monoclinic P21/c HfO₂ co-doped with Y (12.5%) and Nb (12.5%) on the cation sublattice, stress-free, one quasi-random Hf24Y4Nb4O64 cell
functional: r2SCAN+rVV10
remark: not checked against measurements
energy relative to the polar Pca21 phase: -23.1 meV per formula unit

tetragonal HfO₂ (P42/nmc) whose cation sites are 12.5% Y and 6.25% Ge and whose O sites are 3.12% vacant for charge compensation, stress-free, one quasi-random Hf26Y4Ge2O62 cell
functional: r2SCAN+rVV10
remark: this method missed its lab check; the tetragonal cell is distorted, and is tetragonal only on average
energy relative to the polar Pca21 phase: -35.4 meV per formula unit